When Ca2Th4P5 (space group P-3m1) is calculated with r²SCAN, the hyperbolic window width ΔE is 0.00 eV, the CIELAB chroma C*_ab is 7, the L* colour parameter is 55, the colour coordinate a* is -1, the b* component in CIE L*a*b* color space is -7 and the lowest principal plasma energy is 1.37 eV. When Hf4GaC2 (space group Cmcm) is calculated with r²SCAN, the hyperbolic window width ΔE is 0.00 eV, the CIELAB chroma C*_ab is 1, the L* colour parameter is 71, the colour coordinate a* is 1, the b* component in CIE L*a*b* color space is 0.0 and the lowest principal plasma energy is 2.69 eV. We ran r²SCAN on CoTi3I2 (space group P6_3mc) and found that its hyperbolic window width ΔE is 0.00 eV, its CIELAB chroma C*_ab is 5, its L* colour parameter is 70, its colour coordinate a* is -1, its b* component in CIE L*a*b* color space is -4 and its solar absorptivity of a planar surface is 57 %. When IrIn2 (space group Fddd) is calculated with r²SCAN, the hyperbolic window width ΔE is 0.00 eV, the CIELAB chroma C*_ab is 2, the L* colour parameter is 70, the colour coordinate a* is 2, the b* component in CIE L*a*b* color space is 0.0 and the lowest principal plasma energy is 4.32 eV. We ran r²SCAN on IrTe2 (space group Pnnm) and found that its hyperbolic window width ΔE is 0.00 eV, its CIELAB chroma C*_ab is 5, its L* colour parameter is 71, its colour coordinate a* is -1, its b* component in CIE L*a*b* color space is -5 and its lowest principal plasma energy is 3.48 eV. When K6AlO3 (space group P-1) is calculated with r²SCAN, the hyperbolic window width ΔE is 0.31 eV, the CIELAB chroma C*_ab is 90, the L* colour parameter is 86, the colour coordinate a* is -2, the b* component in CIE L*a*b* color space is 90 and the lowest principal plasma energy is 0.51 eV. When Y4BiPdTe3 (space group R3m) is calculated with r²SCAN+rVV10, the hyperbolic window width ΔE is 0.00 eV, the CIELAB chroma C*_ab is 7, the L* colour parameter is 58, the colour coordinate a* is -3, the b* component in CIE L*a*b* color space is -6 and the lowest principal plasma energy is 4.17 eV. We ran r²SCAN+rVV10 on NdScTe6 (space group C2/m) and found that its hyperbolic window width ΔE is 1.55 eV, its CIELAB chroma C*_ab is 4, its L* colour parameter is 74, its colour coordinate a* is -3, its b* component in CIE L*a*b* color space is 2 and its lowest principal plasma energy is 0.61 eV. When CaY3Sc4Te8 (space group R-3m) is calculated with r²SCAN, the hyperbolic window width ΔE is 0.00 eV, the CIELAB chroma C*_ab is 37, the L* colour parameter is 42, the colour coordinate a* is 33, the b* component in CIE L*a*b* color space is -16 and the lowest principal plasma energy is 4.03 eV. When Sc3InO2 (space group Pmmn) is calculated with r²SCAN, the hyperbolic window width ΔE is 0.00 eV, the CIELAB chroma C*_ab is 3, the L* colour parameter is 76, the colour coordinate a* is -3, the b* component in CIE L*a*b* color space is -1 and the lowest principal plasma energy is 1.05 eV. When La2AlI3 (space group P-6m2) is calculated with r²SCAN, the hyperbolic window width ΔE is 0.00 eV, the CIELAB chroma C*_ab is 6, the L* colour parameter is 53, the colour coordinate a* is 1, the b* component in CIE L*a*b* color space is -6 and the lowest principal plasma energy is 0.10 eV. When BaAg2 (space group P6/mmm) is calculated with r²SCAN, the hyperbolic window width ΔE is 0.00 eV, the CIELAB chroma C*_ab is 6, the L* colour parameter is 81, the colour coordinate a* is -2, the b* component in CIE L*a*b* color space is 6 and the lowest principal plasma energy is 3.27 eV. We ran r²SCAN+rVV10 on Ba3La2Ge2Se4 (space group R-3m) and found that its hyperbolic window width ΔE is 0.00 eV, its CIELAB chroma C*_ab is 9, its L* colour parameter is 54, its colour coordinate a* is 9, its b* component in CIE L*a*b* color space is -2 and its lowest principal plasma energy is 0.53 eV. When Pd2Ga (space group Pnma) is calculated with r²SCAN, the hyperbolic window width ΔE is 0.00 eV, the CIELAB chroma C*_ab is 7, the L* colour parameter is 82, the colour coordinate a* is 1, the b* component in CIE L*a*b* color space is 7 and the lowest principal plasma energy is 3.53 eV. When PtAlSn (space group F-43m) is calculated with r²SCAN, the hyperbolic window width ΔE is 0.00 eV, the CIELAB chroma C*_ab is 24, the L* colour parameter is 62, the colour coordinate a* is 23, the b* component in CIE L*a*b* color space is -8 and the lowest principal plasma energy is 7.24 eV. We ran r²SCAN on Mg3SnN (space group Pm-3m) and found that its hyperbolic window width ΔE is 0.00 eV, its CIELAB chroma C*_ab is 10, its L* colour parameter is 58, its colour coordinate a* is -4, its b* component in CIE L*a*b* color space is -9 and its lowest principal plasma energy is 4.47 eV. We ran r²SCAN on KLiZnSbP (space group P4/nmm) and found that its hyperbolic window width ΔE is 1.74 eV, its CIELAB chroma C*_ab is 27, its L* colour parameter is 59, its colour coordinate a* is 26, its b* component in CIE L*a*b* color space is 7 and its lowest principal plasma energy is 0.22 eV. When BaAg3 (space group Pmma) is calculated with r²SCAN, the hyperbolic window width ΔE is 0.00 eV, the CIELAB chroma C*_ab is 3, the L* colour parameter is 84, the colour coordinate a* is -1, the b* component in CIE L*a*b* color space is 2 and the lowest principal plasma energy is 3.19 eV. We ran r²SCAN+rVV10 on In3SeS3 (space group R-3m) and found that its hyperbolic window width ΔE is 0.00 eV, its CIELAB chroma C*_ab is 2, its L* colour parameter is 61, its colour coordinate a* is -1, its b* component in CIE L*a*b* color space is 1 and its solar absorptivity of a planar surface is 70 %. We ran r²SCAN+rVV10 on Th2CBr2 (space group R-3m) and found that its hyperbolic window width ΔE is 0.50 eV, its CIELAB chroma C*_ab is 22, its L* colour parameter is 57, its colour coordinate a* is 0.00, its b* component in CIE L*a*b* color space is 22 and its lowest principal plasma energy is 0.10 eV. When Sc8N7 (space group Fm-3m) is calculated with r²SCAN, the hyperbolic window width ΔE is 0.00 eV, the CIELAB chroma C*_ab is 11, the L* colour parameter is 55, the colour coordinate a* is -9, the b* component in CIE L*a*b* color space is -5 and the lowest principal plasma energy is 2.86 eV. We ran r²SCAN+rVV10 on MgSb3Te2 (space group P-3m1) and found that its hyperbolic window width ΔE is 0.00 eV, its CIELAB chroma C*_ab is 4, its L* colour parameter is 89, its colour coordinate a* is -4, its b* component in CIE L*a*b* color space is -2 and its lowest principal plasma energy is 3.85 eV. When Zr4Mo (space group P-1) is calculated with r²SCAN, the hyperbolic window width ΔE is 0.00 eV, the CIELAB chroma C*_ab is 3, the L* colour parameter is 79, the colour coordinate a* is 3, the b* component in CIE L*a*b* color space is 1 and the lowest principal plasma energy is 2.91 eV. We ran r²SCAN+rVV10 on IrPdPt (space group P-3m1) and found that its hyperbolic window width ΔE is 0.00 eV, its CIELAB chroma C*_ab is 2, its L* colour parameter is 90, its colour coordinate a* is 0.00, its b* component in CIE L*a*b* color space is 2 and its lowest principal plasma energy is 5.62 eV. When Sn2NbSe2 (space group P63/mmc) is calculated with r²SCAN, the hyperbolic window width ΔE is 0.06 eV, the CIELAB chroma C*_ab is 4, the L* colour parameter is 78, the colour coordinate a* is 4, the b* component in CIE L*a*b* color space is 3 and the lowest principal plasma energy is 2.21 eV. When CaRhSn2 (space group Cmcm) is calculated with r²SCAN, the hyperbolic window width ΔE is 0.00 eV, the CIELAB chroma C*_ab is 1, the L* colour parameter is 72, the colour coordinate a* is 0.00, the b* component in CIE L*a*b* color space is 0.0 and the lowest principal plasma energy is 3.64 eV. We ran r²SCAN on Li3Al (space group Pm-3m) and found that its hyperbolic window width ΔE is 0.00 eV, its CIELAB chroma C*_ab is 1, its L* colour parameter is 95, its colour coordinate a* is 0.00, its b* component in CIE L*a*b* color space is 1 and its lowest principal plasma energy is 7.19 eV. We ran r²SCAN on Nb2MoC2Cl2 (space group R-3m) and found that its hyperbolic window width ΔE is 0.06 eV, its CIELAB chroma C*_ab is 4, its L* colour parameter is 68, its colour coordinate a* is -1, its b* component in CIE L*a*b* color space is -4 and its lowest principal plasma energy is 1.20 eV. We ran r²SCAN on YMnC2 (space group Cmcm) and found that its hyperbolic window width ΔE is 0.00 eV, its CIELAB chroma C*_ab is 5, its L* colour parameter is 74, its colour coordinate a* is -3, its b* component in CIE L*a*b* color space is 4 and its lowest principal plasma energy is 2.19 eV. When Ca4AcIr (space group I4/m) is calculated with r²SCAN, the hyperbolic window width ΔE is 0.00 eV, the CIELAB chroma C*_ab is 12, the L* colour parameter is 81, the colour coordinate a* is 2, the b* component in CIE L*a*b* color space is 12 and the lowest principal plasma energy is 2.74 eV. When PtTe4 (space group P4/m) is calculated with r²SCAN, the hyperbolic window width ΔE is 0.00 eV, the CIELAB chroma C*_ab is 3, the L* colour parameter is 90, the colour coordinate a* is -1, the b* component in CIE L*a*b* color space is 2 and the lowest principal plasma energy is 5.01 eV. When Ca3FeSb (space group Pm-3m) is calculated with r²SCAN, the hyperbolic window width ΔE is 0.00 eV, the CIELAB chroma C*_ab is 6, the L* colour parameter is 78, the colour coordinate a* is -5, the b* component in CIE L*a*b* color space is 3 and the lowest principal plasma energy is 3.31 eV.